Calculated properties

formula, space group, system, theory, result
HfTi2V6Mn3, Immm, -, r²SCAN, longest distance from Ti to its first shell of neighbours 2.998 Å
Ti4ZnCoN2, Amm2, (010) plane strained biaxially by -2.4%, GGA-PBEsol, longest distance from Ti to its first shell of neighbours 2.084 Å; strain normal to the (010) plane 1.469 %
Ti2ZnGe3, Amm2, -, r²SCAN, longest distance from Ti to its first shell of neighbours 3.238 Å
TiSe2, Pbcn, (001) plane strained biaxially by -1.6%, r²SCAN, longest distance from Ti to its first shell of neighbours 2.667 Å; strain normal to the (001) plane 0.867 %
HfTiSe4, P2/m, (100) plane strained biaxially by +1%, r²SCAN+D3(BJ), longest distance from Ti to its first shell of neighbours 2.581 Å; strain normal to the (100) plane -0.547 %
Ti4MoWC4, Pm, (001) plane strained biaxially by +1.5%, r²SCAN, longest distance from Ti to its first shell of neighbours 2.204 Å; strain normal to the (001) plane -0.924 %
TiCr5, C2/m, (010) plane strained biaxially by -0.8%, r²SCAN, longest distance from Ti to its first shell of neighbours 2.850 Å; strain normal to the (010) plane 0.825 %
TiAl2, Cmmm, -, r²SCAN, longest distance from Ti to its first shell of neighbours 2.990 Å
Ti2NbV2Fe, C2/m, -4.5% biaxial strain in the (100) plane, r²SCAN, longest distance from Ti to its first shell of neighbours 3.160 Å; strain normal to the (100) plane 4.880 %
Zr2TiNb6, Fmmm, at 9 GPa, r²SCAN, longest distance from Ti to its first shell of neighbours 3.253 Å; change in volume -5.973 %
ramsdellite TiO2, Pnma, -, HSE, longest distance from Ti to its first shell of neighbours 2.065 Å